HSE06 on r²SCAN geometries run on InGaZnO4 in a low-density amorphous state at 5.53 g/cm³, In atom (with a share of the trapped electrons; neighbours O at 2.15, 2.15, 2.15 and 2.47 Å; nearest metal In at 2.75 Å; 2.03 Å from the defect) at an O vacancy (charge 0; the missing O was bonded to 2 In and 1 Ga; nearest metals In at 1.5 Å, In at 2.0 Å, Ga at 2.9 Å, Ga at 3.2 Å and In at 3.2 Å) (remark: such values missed their lab check, which had only other elements; a learned potential made the glass) finished: C_Q(¹¹⁵In) = -298 MHz, η (EFG) = 0.65
LAK on r²SCAN geometries run on a-InGaZnO (In:Ga:Zn = 1:3:6), In atom (bonded to 6 O at 2.02 to 2.37 Å), quenched structure 3, no defects (remark: such values missed their lab check, which had only other elements; a learned potential made the glass) finished: C_Q(¹¹⁵In) = -297 MHz
LAK on r²SCAN geometries run on amorphous In-Ga-Zn oxide (In:Ga:Zn = 4:2:3), In atom (neighbours O at 2.08, 2.13, 2.14, 2.16 and 2.18 Å; nearest metal In at 3.24 Å; 2.47 Å from the defect) at an O vacancy (charge +2; the missing O was bonded to 1 In, 1 Ga and 2 Zn; nearest metals Zn at 2.1 Å, In at 2.5 Å, Ga at 2.6 Å, Zn at 2.7 Å and Zn at 3.5 Å) (remark: such values missed their lab check, which had only other elements; a learned potential made the glass; includes a lasting rearrangement of the glass) finished: C_Q(¹¹⁵In) = 236 MHz, η (EFG) = 0.33
r2SCAN meta-GGA run on amorphous In-Zn-O with In:Zn = 5:1, In atom (bonded to 5 O; 3.11 Å from the defect) at interstitial H (charge -1; as H on metal; nearest metals In at 1.8 Å, In at 2.6 Å, In at 2.7 Å, In at 3.0 Å and In at 3.1 Å) (remark: such values missed their lab check, which had only other elements; a learned potential made the glass; usually not the lowest form at this charge) finished: C_Q(¹¹⁵In) = -268 MHz, η (EFG) = 0.64
r2SCAN meta-GGA run on amorphous In-Ga-Zn oxide (In:Ga:Zn = 3:1:1), In atom (bonded to 5 O; 3.26 Å from the defect) at an O vacancy holding two H (charge 0; as two H on metals; the missing O was bonded to 3 In and 1 Ga; nearest metals Ga at 1.8 Å, In at 2.3 Å, In at 2.7 Å, In at 2.7 Å and In at 3.4 Å) (remark: such values missed their lab check, which had only other elements; a learned potential made the glass) finished: C_Q(¹¹⁵In) = 153 MHz, η (EFG) = 0.71
HSE06 on r²SCAN geometries run on a-InGaZnO (In:Ga:Zn = 1:1:2), In atom (bonded to 5 O; to 6 O without the defect; 3.79 Å from the defect) at an O vacancy (charge 0; the missing O was bonded to 2 In and 1 Ga; nearest metals In at 2.0 Å, In at 2.4 Å, Ga at 2.6 Å, Zn at 3.1 Å and In at 3.8 Å) (remark: such values missed their lab check, which had only other elements; a learned potential made the glass) finished: C_Q(¹¹⁵In) = -148 MHz
LAK on r²SCAN geometries run on a-InGaZnO (In:Ga:Zn = 2:1:1), In atom (bonded to 6 O at 2.14 to 2.29 Å), quenched structure 5, no defects (remark: such values missed their lab check, which had only other elements; a learned potential made the glass; the sign means little, as η is near 1) finished: C_Q(¹¹⁵In) = 90 MHz
r2SCAN meta-GGA run on amorphous In-Zn oxide (In:Zn = 1:1), In atom (bonded to 5 O; to 6 O without the defect; 2.60 Å from the defect) at an O vacancy (charge +2; the missing O was bonded to 3 In and 1 Zn; nearest metals In at 2.1 Å, Zn at 2.5 Å, In at 2.6 Å, In at 2.6 Å and In at 3.5 Å) (remark: such values missed their lab check, which had only other elements; a learned potential made the glass; includes a lasting rearrangement of the glass) finished: C_Q(¹¹⁵In) = -207 MHz, η (EFG) = 0.81
LAK on r²SCAN geometries run on a-InGaZnO (In:Ga:Zn = 3:1:2), In atom (bonded to 5 O; to 6 O without the defect; 3.90 Å from the defect) at an O vacancy holding one H (charge +1; as H on metal; the missing O was bonded to 1 In, 1 Ga and 2 Zn; nearest metals Ga at 1.7 Å, In at 2.2 Å, Zn at 2.9 Å, Zn at 3.0 Å and Zn at 3.0 Å) (remark: such values missed their lab check, which had only other elements; a learned potential made the glass; includes a lasting rearrangement of the glass) finished: C_Q(¹¹⁵In) = -399 MHz
r2SCAN meta-GGA run on amorphous In-Ga-Zn oxide (In:Ga:Zn = 5:1:3), In atom (bonded to 5 O; to 6 O without the defect; 3.94 Å from the defect) at interstitial H (charge +1; as a hydroxyl; nearest metals Ga at 2.4 Å, Zn at 2.5 Å, Zn at 2.6 Å, Zn at 3.1 Å and Ga at 3.2 Å) (remark: such values missed their lab check, which had only other elements; a learned potential made the glass; includes a lasting rearrangement of the glass) finished: C_Q(¹¹⁵In) = -210 MHz, η (EFG) = 0.89
r²SCAN with semicore states run on a-InGaZnO (In:Ga:Zn = 10:1:1), In atom (bonded to 6 O at 2.07 to 2.33 Å), quenched structure 2, no defects (remark: such values missed their lab check, which had only other elements; a learned potential made the glass) finished: C_Q(¹¹⁵In) = 216 MHz
LAK on r²SCAN geometries run on amorphous In-Ga-O with In:Ga = 3:1, In atom (bonded to 5 O; to 6 O without the defect; 2.97 Å from the defect) at an O vacancy holding two H (charge +2; as one H on metal and a hydroxyl; the missing O was bonded to 3 In; nearest metals In at 1.8 Å, In at 2.2 Å, In at 2.3 Å, In at 3.7 Å and In at 3.7 Å) (remark: such values missed their lab check, which had only other elements; a learned potential made the glass) finished: C_Q(¹¹⁵In) = 231 MHz
LAK on r²SCAN geometries run on amorphous In-Ga-O with In:Ga = 1:5, In atom (bonded to 6 O; 3.74 Å from the defect) at interstitial H (charge +1; as a hydroxyl; nearest metals Ga at 2.3 Å, Ga at 2.4 Å, Ga at 2.5 Å, Ga at 2.8 Å and Ga at 3.4 Å) (remark: such values missed their lab check, which had only other elements; a learned potential made the glass; includes a lasting rearrangement of the glass; the sign means little, as η is near 1) finished: C_Q(¹¹⁵In) = 107 MHz
r2SCAN meta-GGA run on amorphous In-Zn-O with In:Zn = 1:3, In atom (bonded to 6 O; 3.30 Å from the defect) at an O vacancy holding two H (charge 0; as two H on metals; the missing O was bonded to 2 In and 2 Zn; nearest metals Zn at 1.9 Å, Zn at 2.3 Å, In at 2.4 Å, In at 2.6 Å and Zn at 2.7 Å) (remark: such values missed their lab check, which had only other elements; a learned potential made the glass; includes a lasting rearrangement of the glass; the sign means little, as η is near 1) finished: C_Q(¹¹⁵In) = -120 MHz, η (EFG) = 0.99
LAK on r²SCAN geometries run on a-InGaZnO (In:Ga:Zn = 1:3:2), In atom (bonded to 5 O; 2.65 Å from the defect) at an O vacancy (charge +2; the missing O was bonded to 1 In and 2 Ga; nearest metals Ga at 2.2 Å, In at 2.6 Å, Ga at 3.0 Å, Zn at 3.4 Å and In at 3.5 Å) (remark: such values missed their lab check, which had only other elements; a learned potential made the glass; includes a lasting rearrangement of the glass) finished: C_Q(¹¹⁵In) = 430 MHz
r²SCAN with semicore states run on a-InGaZnO (In:Ga:Zn = 2:2:1), In atom (bonded to 6 O at 2.14 to 2.30 Å), quenched structure 1, no defects (remark: such values missed their lab check, which had only other elements; a learned potential made the glass) finished: C_Q(¹¹⁵In) = 173 MHz
r²SCAN with semicore states run on a-InGaZnO (In:Ga:Zn = 2:3:1), In atom (bonded to 6 O at 2.12 to 2.25 Å), quenched structure 1, no defects (remark: such values missed their lab check, which had only other elements; a learned potential made the glass) finished: C_Q(¹¹⁵In) = 141 MHz
r²SCAN with semicore states run on a-InGaZnO (In:Ga:Zn = 1:2:1), In atom (bonded to 5 O at 2.10 to 2.22 Å), quenched structure 2, no defects (remark: such values missed their lab check, which had only other elements; a learned potential made the glass) finished: C_Q(¹¹⁵In) = -208 MHz
HSE06 on r²SCAN geometries run on amorphous In-Zn oxide (In:Zn = 1:5), In atom (bonded to 5 O; 3.38 Å from the defect) at interstitial H (charge -1; as a hydroxyl; nearest metals Zn at 2.4 Å, Zn at 2.4 Å, Zn at 2.6 Å, Zn at 2.8 Å and Zn at 2.9 Å) (remark: such values missed their lab check, which had only other elements; a learned potential made the glass; it may ionize in a larger cell; metals trap two of the electrons, and in HSE06 such forms are almost never as stable as charge +1; includes a lasting rearrangement of the glass; the sign means little, as η is near 1) finished: C_Q(¹¹⁵In) = 260 MHz
LAK on r²SCAN geometries run on amorphous In-Ga-Zn oxide (In:Ga:Zn = 1:4:1), In atom (bonded to 5 O; 3.08 Å from the defect) at an O vacancy holding one H (charge -1; as H on metal; the missing O was bonded to 3 Ga; nearest metals Ga at 1.5 Å, Ga at 1.6 Å, Ga at 2.1 Å, Ga at 2.7 Å and Ga at 3.4 Å) (remark: such values missed their lab check, which had only other elements; a learned potential made the glass; metals trap two of the electrons, and in HSE06 such forms are almost never as stable as charge +1) finished: C_Q(¹¹⁵In) = 289 MHz
LAK on r²SCAN geometries run on a-InGaZnO (In:Ga:Zn = 5:1:6), In atom (bonded to 6 O at 2.08 to 2.45 Å), quenched structure 3, no defects (remark: such values missed their lab check, which had only other elements; a learned potential made the glass) finished: C_Q(¹¹⁵In) = 227 MHz
LAK on r²SCAN geometries run on a-InGaZnO (In:Ga:Zn = 1:1:4), In atom (bonded to 5 O and 1 H; to 5 O without the defect; 2.21 Å from the defect) at an O vacancy holding one H (charge -1; as H on metal; the missing O was bonded to 1 In, 1 Ga and 1 Zn; nearest metals Ga at 2.0 Å, In at 2.1 Å, Zn at 2.4 Å, In at 3.2 Å and Zn at 3.5 Å) (remark: such values missed their lab check, which had only other elements; a learned potential made the glass; it may ionize in a larger cell; metals trap two of the electrons, and in HSE06 such forms are almost never as stable as charge +1) finished: C_Q(¹¹⁵In) = -264 MHz
LAK on r²SCAN geometries run on amorphous In-Ga-Zn oxide (In:Ga:Zn = 2:1:2), In atom (bonded to 4 O; to 5 O without the defect; 2.22 Å from the defect) at an O vacancy (charge 0; the missing O was bonded to 1 In, 1 Ga and 1 Zn; nearest metals Ga at 1.5 Å, Zn at 1.6 Å, In at 2.2 Å, Zn at 3.3 Å and Zn at 3.4 Å) (remark: such values missed their lab check, which had only other elements; a learned potential made the glass) finished: C_Q(¹¹⁵In) = 214 MHz
r2SCAN meta-GGA run on a-InGaZnO (In:Ga:Zn = 4:1:1), In atom (bonded to 6 O at 2.11 to 2.40 Å), quenched structure 3, no defects (remark: such values missed their lab check, which had only other elements; a learned potential made the glass) finished: C_Q(¹¹⁵In) = 81 MHz, η (EFG) = 0.79